Computed values

RPBE//r2SCAN+rVV10 gives the ligand transfer O* + MoF6 → O-MoF5* + F*, which hands F to a top Y atom (originally bonded to 5 O) on bare bixbyite Y2O3(111) (1.94 nm² cell) (remark: not checked against measurements; its electronic state is in doubt) a reaction energy (from the separated reactants to the product) of -1.84 eV.

ωB97X-D3(BJ) gives gaseous TeMe(OtBu) (name: (tert-butoxo)(methyl)tellurium) a Hirshfeld charge on the Te atom of 0.19 e, a Hirshfeld charge on the methyl ligand of -0.02 e and a Hirshfeld charge on the tert-butoxo ligand of -0.17 e.

PBEsol gives the band of the antisymmetric Si-O stretch of O bonded to two Si (one mode per cell) at the reacting site before the step O-SiMe3* + SiCl4 → O-SiCl3* + SiMe3Cl (earlier: SiMe3(NMe2) binds at O-H and loses NMe2 as HNMe2) on Q³ α-cristobalite SiO2(101) surface (4.9 SiOH nm⁻²) (1.6 nm² cell) (remark: such values missed their lab check in r2SCAN+rVV10) a harmonic wavenumber of 1056 cm-1.

r2SCAN gives Zn diffusing by the vacancy mechanism in zirconium(IV) carbide [Fm-3m, No. 225] (on Zr's site, paired with a vacancy of Zr) (remark: this method missed its lab check; a lower path may be missing) an activation energy of diffusion at a fixed vacancy concentration of 1.36 eV.

rev-vdW-DF2 predicts that SiH2I2 adsorbed on Si-terminated NiSi2(111) precovered with 5.2 CH2CHCH2 per nm² (1.15 nm² cell) (remark: the surface itself rearranges; the layer has a lower arrangement that the search missed; the search may have missed a lower arrangement of the layer) has a I-Si bond length within the adsorbate of 2.46 Å and a Si-H bond length within the adsorbate of 1.49 Å.

rev-vdW-DF2 on r2SCAN+rVV10 geometries predicts that the reaction Si-O + H2 → Si-H + H-O of one molecule with one Si-O bond in SiOₓ glass (x = 1.75, simulated as Si40O70) (at one 1.62 Å bond picked as typical, with the attacked Si bonded to 4 O, and the leaving O to 2 Si at an angle of 125° to the bond) (remark: not checked against measurements; the glass is a bond-switching model) has an energy of the molecule beside the bond before it reacts (relative to the free gas and the empty glass) of 0.51 eV.

RPBE gives a Zn adatom on Cu(110) (remark: the same calculation in r2SCAN+rVV10 missed its lab check on metal adatoms) an adsorption energy from the free atom (negative if bound) of -0.999 eV.

r2SCAN gives an H atom (neighbours Zn at 1.61 Å (which has 3 O), Zn at 1.66 Å (3 O); nearest O at 2.27 and 2.67 Å) at interstitial H (charge -1; as H on metal; nearest metals Zn at 1.6 Å, Zn at 1.7 Å, Zn at 2.4 Å, Zn at 2.5 Å and In at 3.1 Å) in amorphous In-Zn oxide (In:Zn = 1:5) (remark: such values missed their lab check, which had only other elements; a learned potential made the glass; usually not the lowest form at this charge) a quadrupole coupling C_Q of ²H of 0.072 MHz and a field-gradient asymmetry η of 0.49.

ωB97X-D3(BJ) gives the reactant complex of the gas-phase ligand exchange InH2Cl + BH3 → InH3 + BH2Cl (singlet) a In-Cl distance (bond that the reaction breaks) of 2.31 Å, a In-Cl Mayer bond order (bond that the reaction breaks) of 1.00, a B-H distance (bond that the reaction breaks) of 1.29 Å, a B-H Mayer bond order (bond that the reaction breaks) of 0.61, a In-H distance (bond that the reaction forms) of 1.95 Å and a In-H Mayer bond order (bond that the reaction forms) of 0.34.

DD-PBE0 gives a-In-Si-Zn-O (In:Si:Zn = 3:1:2) containing an H_i defect (145-atom sample no. 3) (remark: a learned potential made the glass; the activation energy is too high, to judge by measurements on In-Ga-Zn oxides) a long-range migration barrier from the deepest site (charge +1) of 1.08 eV.

dielectric-dependent r2SCAN hybrid on r2SCAN geometries predicts that Mn_Ge at the perfect screw dislocation in germanium [Fd-3m, No. 227] (Burgers vector 1/2⟨110⟩, line along ⟨110⟩, core structure: glide set, reconstructed with a double period, one defect per 16.1 Å of line) (remark: the same calculation in r2SCAN missed its lab check in Si; an electronic state is unsure) has a binding energy to the dislocation (positive if they attract, Fermi level 48% of the way up the gap, charge -1 at the core and -2 in the bulk) of 1.12 eV.

rev-vdW-DF2 predicts that AlCl3 adsorbed on Al-terminated γ-TiAl(110) precovered with 17.5 F per nm² (1.37 nm² cell) (remark: the surface itself rearranges; an adsorbed state may be short-lived; the layer has a lower arrangement that the search missed; the search may have missed a lower arrangement of the layer; may include a further rebuilding of the surface) has a shortest bond from adsorbate Al to surface Al of 3.00 Å, a shortest bond from adsorbate Cl to surface Al of 2.37 Å and a longest Al-Cl bond length within the adsorbate of 2.26 Å.

r2SCAN gives an O atom (bonded to 2 Ga and 2 Zn; 2.94 Å from the defect) at interstitial H (charge -1; as H on metal; nearest metals Zn at 1.7 Å, Ga at 1.7 Å, Ga at 2.8 Å, Ga at 3.0 Å and Ga at 3.4 Å) in amorphous gallium zinc oxide with an atomic Ga:Zn ratio of 2:1 (remark: such values missed their lab check; a learned potential made the glass; usually not the lowest form at this charge) a quadrupole coupling C_Q of ¹⁷O of 2.44 MHz and a field-gradient asymmetry η of 0.39.

HSE06 on r2SCAN geometries predicts that an O atom (bonded to 2 In and 1 Ga; 2.88 Å from the defect) at an O vacancy holding one H (charge +1; as H on metal; the missing O was bonded to 2 In and 1 Ga; nearest metals Ga at 1.8 Å, In at 2.2 Å, In at 2.3 Å, In at 3.6 Å and Ga at 3.7 Å) in In-Ga-Zn oxide (amorphous, 3:2:1 metal atomic ratio) (remark: such values missed their lab check; a learned potential made the glass) has a quadrupole coupling C_Q of ¹⁷O of 5.67 MHz.

ωB97X-D3(BJ) gives the reactant complex of the gas-phase ligand exchange TaH3I2 + BH3 → TaH4I + BH2I (singlet) a H-B Mayer bond order (additional bond between the two reactants) of 0.63 and a total Hirshfeld charge on the first reactant's atoms of 0.03 e.

r2SCAN gives interstitial H near the interface of Si3N4 on the polar faces of GaN (3.7 Å into the GaN from interface 1, the Ga face, (0001), of GaN against Si3N4, bonded to 1 N at charge +1, bonded to 2 Ga at charge -1) (remark: one site in one model; a metastable level in HSE06; the H stays a proton, with its electrons on the stack's own atoms; its depth differs with its charge; the same calculation in HSE06 missed its lab check) a transition level above valence band of GaN (0/-1) of 1.84 eV.

r2SCAN on HSE06 geometries predicts that a Se-on-O substitution (Se_O) in monoclinic zirconium(IV) oxide (charge +3, spin 1/2, on the O site with 3 Zr at a mean 2.09 Å, about C1 symmetry, nucleus: Zr with 7 O at 2.03 to 2.30 Å and 1 Se at 3.54 Å, 3.54 Å from the atom with the most spin) (remark: this charge is never the stable one) has a net spin on the atom (in its Voronoi cell) of 0.005 electrons.

transition-state theory on r2SCAN+rVV10 gives a single manganese adatom on aluminum (111) subjected to 1.5% in-plane biaxial compression (remark: not checked against measurements; only a scale, as the barrier is under 3 kT) a rate per path of hopping in the easiest direction (25 °C) of 6.2e+11 s⁻¹, a rate per path of hopping in the easiest direction (100 °C) of 8.1e+11 s⁻¹, a rate per path of hopping in the easiest direction (250 °C) of 1.1e+12 s⁻¹ and a rate per path of hopping in the easiest direction (400 °C) of 1.3e+12 s⁻¹.

r2SCAN predicts that an interstitial P atom (P_i) in tantalum(III) nitride [P-62m, No. 189] (another low site, P takes a site of N and pushes that atom out, P next to 5 Ta and 3 N, host N displaced off the lattice sites, 0.19 Å from the nearest ideal N site) has a Bader charge of P of -1.16 e and a Bader volume of P of 15.0 Å³.

r2SCAN predicts that an O atom (bonded to 1 In and 2 Ga; 2.95 Å from the defect) at interstitial H (charge -1; as H on metal; nearest metals In at 1.7 Å, Ga at 2.3 Å, Ga at 2.7 Å, Ga at 2.9 Å and Ga at 3.0 Å) in amorphous indium gallium oxide with an atomic In:Ga ratio of 1:5 (remark: not checked against measurements; a learned potential made the glass; usually not the lowest form at this charge; includes a lasting rearrangement of the glass; without the cell's charged background, about 0.2 eV higher per unit of positive charge; with the core hole its sign may differ) has an initial-state O 1s binding-energy shift (relative to its element's mean in the defect-free film) of -0.42 eV and an initial-state O 1s binding-energy shift (relative to the same atom without the defect) of 0.02 eV.

r2SCAN gives a Lu–Zr defect pair (Lu_Hf–Zr_Hf) in monoclinic hafnium(IV) oxide (charge -1) (remark: such values missed their lab check) an initial-state O 1s binding-energy shift from the perfect crystal (one atom 0.7 Å from the defect's centre) of -0.49 eV, an initial-state O 1s binding-energy shift from the perfect crystal (one atom 2.4 Å from the defect's centre) of -0.44 eV, an initial-state O 1s binding-energy shift from the perfect crystal (one atom 2.5 Å from the defect's centre, the lower in value of 2 sorts there) of -0.48 eV, an initial-state O 1s binding-energy shift from the perfect crystal (one atom 2.5 Å from the defect's centre, the higher in value of 2 sorts there) of -0.18 eV, an initial-state O 1s binding-energy shift from the perfect crystal (mean over 2 atoms 2.9 Å from the defect's centre) of -0.16 eV and an initial-state O 1s binding-energy shift from the perfect crystal (one atom 3.0 Å from the defect's centre, the lower in value of 2 sorts there) of -0.39 eV.

r2SCAN ΔSCF on r2SCAN+rVV10 geometries predicts that a C atom (in a molecule with no bond to the surface; bonded to 3 H and Si; 1.5 Å above the adsorbate-free surface's top heavy atom) of intact adsorbed SiMe3(OMe) on Ru(0001)-(2×2) with 0.25 ML of O in hcp sites (coverage 0.99 per nm²) (remark: its lab check passed, but had no case like this) has a core-level C 1s binding energy (from the Fermi level, calibrated to one measured line) of 283.82 eV.

r2SCAN predicts that Mg/Ge co-substituted wurtzite AlN with cation-site fractions of 12.5% Mg and 12.5% Ge (stress-free, one quasi-random Al36Mg6Ge6N48 cell, lowest unconstrained path found for polarization reversal in 48 formula units) (remark: not checked against measurements) has a switching barrier of 77.8 meV per formula unit.

LDA on r2SCAN+rVV10 geometries predicts that a substrate-free Hf0.5Zr0.5O2 film with a thickness of 8 cation layers, cut parallel to the (011) plane of the polar Pca21 crystal (polar axis c, Hf and Zr in alternate planes, at +1.5% biaxial strain, bare) (remark: not checked against measurements; it may have no barrier to the lower form; only metastable) has a vacuum level at the polarization's positive face minus that at its negative face of -1.48 eV.